Computed values

With PET-MAD-S 1.6 (machine-learned potential), we obtain for Al substituting for Si in Ir2Si [Pnma] (1 in 8) a substitution energy of -0.5 eV.

Calculations on the Sc_W defect (5-fold site) in W2La2O9 [P-1, No. 2] (1 in 4) with PBEsol yield a calculated widest gap near the Fermi level of 2.781 eV and a calculated gap between filled and empty levels of 0.142 eV.

With HSEsol, we obtain for the V_Si^0 defect in lithium metasilicate [Cmc21, No. 36] (36-atom cell) a calculated widest gap near the Fermi level of 4.189 eV, a calculated gap between filled and empty levels of 1.981 eV, a net spin moment of the cell of 2 μB and a largest spin moment on one atom of 0.804 μB.

With LDA, we obtain for the Cu_Zn defect in Sn2Zn [Fm-3m, No. 225] (1 in 8) (remark: doubtful) a density of states within about 0.4 eV of the Fermi level of 0.313 states/eV per atom.

Calculations on TiBaH4 (11-20) [R-3m, No. 166] (8.6 Å film) with LDA (remark: doubtful: it includes the strain energy of another functional's geometry) yield a surface energy of 0.1 J/m2.

Calculations on a neutral Ca vacancy (next to 6 Ag and 12 Zn) in Ca2Ag5Zn5 [Pmmm] (24-atom cell, from the pure elements) with LDA (remark: doubtful: it includes the strain energy of another functional's geometry) yield a defect formation energy of 2.9 eV.

Calculations on a two-dimensional crystal of germanium phosphide with PBEsol yield an electron affinity of 4.4 eV.

With PBEsol+D3, we obtain for the (001) surface of SrAuP [P213] (9.8 Å film) (remark: doubtful: it includes the strain energy of another functional's geometry) a surface energy of 1.2 J/m2.